DFT results

Ag4Ti4C3(0001) surface (R-3m, rhombohedral), slab: large by r²SCAN → F adsorption energy (r2SCAN) -0.49 eV
TcTa3S6 (P63/mcm, hexagonal), no spin by r²SCAN → ρ_calc 7.69 g/cm3, cohesion energy 5.72 eV atom⁻¹, N(E_F) 0.544 per eV per atom
Al5Co24 (I-43m, cubic) by r²SCAN → maximum local moment m_max 1.87 Bohr magnetons, magnetization 1.46 T, absolute DOS spin polarization at E_F 61 %, energy gain of the FM state over the most stable alternative spin configuration 176 meV per magnetic atom
In2P3N7 (P-421m, tetragonal) by r²SCAN → cell volume per atom 10.8 A^3/atom
Zr3Sc2Y3CsN9 (P3m1, trigonal) by r2SCAN+rVV10 → ρ_calc 5.94 g/cm3, ΔE vs. competing phases 36 meV per atom, cohesion energy 6.53 eV atom⁻¹, N(E_F) 0.09 per eV per atom
K3BiCl6 (P21/c) by HSEsol → cell volume per atom 31.2 A^3/atom
BeHfMg15Si15As24P8 (P1, triclinic) by r2SCANh → magnetic moment per atom 0.00 μB/atom
MnCr2O6 (P42/mnm) by r²SCAN → elastic shear modulus 122 GPa, modulus of elasticity 316 GPa
YLa3Se6 (Ia-3, cubic) by r²SCAN → magnetic moment per atom 0.00 μB/atom
ScAg3Sb2S6(10-11) surface (R3, rhombohedral) by r2SCAN+rVV10 → surface energy per unit area 0.44 J m-2
Al20Ru11Ni11Te2 (P-4m2, tetragonal) by r²SCAN → formation energy per atom -0.70 eV atom⁻¹
Ti4Si2N3 (P63/mmc, hexagonal) by r²SCAN → formation energy per atom -1.39 eV atom⁻¹